Se on O's site in bixbyite In2O3 in Ia-3 (charge +1, spin 1/2, about C1 symmetry, nucleus: In with 6 O at 2.11 to 2.27 Å, 4.48 Å from the atom with the most spin) was studied in hybrid DFT (HSE06) (remark: this charge is never the stable one; rough, as it's sensitive to the k-mesh; the isotropic part lacks core polarization), where its ¹¹⁵In hyperfine A-tensor eigenvalue with the smallest absolute value equals -35.5 MHz, its A(¹¹⁵In) principal value (second largest in magnitude) equals -56.1 MHz and its A(¹¹⁵In) principal value (largest in magnitude) equals -56.5 MHz.